An O atom (bonded to 3 In and 1 Ga at 1.80 to 2.38 Å) in a-InGaZnO4 (cooling rate 3 K/ps) (defect-free, melt-quenched sample 3) was studied in r2SCAN with semicore states (remark: such values missed their lab check; a learned potential made the glass), where its quadrupole coupling C_Q of ¹⁷O equals -3.24 MHz.